First-principles data

compound & symmetry & case & method & remark & energy of CH4's fragments side by side in r2SCAN [eV] \\
\hline
η-MgZn₂ & P6₃/mmc & (101̄0) face & r²SCAN & on (10−10), C next to Zn, H to Mg and Zn & 0.39 \\
cubic InCr₄Se₈ & F4̄3m & (100) face & r²SCAN & on (100), nearest to Cr and Se & 2.00 \\
monoclinic Co₃Pd₄ & C2/m & (112) face & r²SCAN & on (112), next to Co and Pd & 0.42 \\
monoclinic Mg₂ZnTe₃ & Cc & (010) face & r²SCAN & on (010), C next to Zn, H to Te & 1.69 \\
triclinic Ta₃Ni₇ & P1̄ & (011̄) face & r²SCAN & on (01−1), next to Ni and Ta & -0.63 \\
orthorhombic MgPd₄Cu & Cmmm & (131) face & r²SCAN & on (131), nearest to Pd & 0.37 \\
orthorhombic CaZn₂AlSi & Imm2 & (001) face & r²SCAN & on the Zn side of (001), C next to Zn, H to Al and Zn & 0.27 \\
ZrNbSn & I4/mmm & (001) surface & r²SCAN & on (001), next to Zr & 0.66 \\